Computed values

SnGe3C2 in P3m1, #156 by DFT (LDA) (remark: doubtful: it includes the strain energy of another functional's geometry) -> formation energy per atom 0.66 eV atom⁻¹
IrRhPt4Al4 in C2/m, #12 by MACE-MPA-0 (machine-learned potential) -> formation energy per atom -0.81 eV atom⁻¹
SrPbSe2 in R-3m, #166 by DFT (r2SCAN) -> volumetric mass density 6.183 g/cc, average distance from each atom to its closest neighbor 3.121 Å, lattice parameter a 4.410 Å, unit-cell edge length c 21.66 Å, avg. NN distance at the Sr site (6 neighbors) 3.121 Å
Ti3Ge in I4/mmm, #139 by WC -> formation energy per atom -0.43 eV atom⁻¹